We ran CCSD(T)//ωB97X-D3(BJ) on the gas-phase electron-impact dissociative ionization e + FeOF2 → FeF2⁺ + O + 2e (remark: not checked against measurements; some of this molecule's thresholds have a large triples correction) and found that its minimum energy thermochemically required for the reaction at 0 K is 13.11 eV.